First-principles data

* LaSbS3 (P2_1/c): HSE06+D3 magnetic moment per atom 0.00 μ_B/atom